{"compound": "K₂PbSnI₂Cl₄(001)", "space_group": "P2₁/c, monoclinic", "method": "r2SCAN+rVV10", "surface energy [J/m²]": 0.21}
{"compound": "Cs₂SrF₄", "space_group": "I4/mmm, tetragonal", "method": "DFT-r2SCAN", "shear modulus [GPa]": 14, "Young's modulus [GPa]": 37}
{"compound": "MoSi7Se8S7Cl", "space_group": "P1", "method": "a learned potential, on a structure that the potential relaxed and DFT didn't", "volume by a learned potential, on a structure that it relaxed and DFT didn't [Å³ per atom]": 23.19, "formation energy by a learned potential, on a structure that it relaxed and DFT didn't [eV per atom]": -0.562, "energy above rivals by a learned potential, on a structure that it relaxed and DFT didn't [meV per atom]": 153}
{"compound": "Sr4Bi6O19", "space_group": "I23", "method": "r2SCAN+rVV10", "net magnetic moment [μB per atom]": 0.00}
{"compound": "PdPtF8", "space_group": "C2", "method": "r2SCAN+rVV10", "net magnetic moment [μB per atom]": 0.00}
{"compound": "Ni₅MnO₆", "space_group": "P3₁12, trigonal", "system": "neutral nickel vacancy", "method": "r2SCAN+U", "change of the net moment by a vacancy [μB]": 0.00}
{"compound": "Bi₃NiGe₂Sb₃O₁₈", "space_group": "P321, trigonal", "method": "DFT-r2SCAN", "net magnetic moment [μB per atom]": 0.00}
{"compound": "Nb₄Pt₄In₃Ga", "space_group": "I4̄2m, tetragonal", "method": "r2SCAN+rVV10", "shear modulus [GPa]": 70, "Young's modulus [GPa]": 186}
{"compound": "Sr3C14O3", "space_group": "P21", "method": "r2SCAN+rVV10", "net magnetic moment [μB per atom]": 0.00}
{"compound": "NaY₂F₇", "space_group": "R3̄m, rhombohedral", "method": "DFT-r2SCAN", "net magnetic moment [μB per atom]": 0.00}
{"compound": "Li₂PtSi₃(101̄2)", "space_group": "P6₃/mmc, hexagonal", "method": "DFT-r2SCAN", "work function [eV]": 4.05}
{"compound": "CdCl₂", "space_group": "P4₂/mnm, tetragonal", "method": "r2SCAN+rVV10", "net magnetic moment [μB per atom]": 0.00}
{"compound": "Cu₄Al₃", "space_group": "Cmcm, orthorhombic", "system": "slab: large", "method": "DFT-r2SCAN", "adsorption energy of Cl by r2SCAN [eV]": -0.97}
{"compound": "HgZr₃N₂", "space_group": "P6̄m2, hexagonal", "method": "DFT-r2SCAN", "formation energy [eV per atom]": -1.34}
{"compound": "Sn₃Sb₄", "space_group": "R3̄m, rhombohedral", "method": "r2SCAN+rVV10", "shear modulus [GPa]": 27, "Young's modulus [GPa]": 68}
{"compound": "Cu₉O₂", "space_group": "P4̄m2, tetragonal", "method": "DFT-r2SCAN", "density [g/cm³]": 7.49, "energy above competing phases [meV/atom]": 110, "cohesive energy [eV/atom]": 3.87, "states at Fermi level [per eV per atom]": 0.29}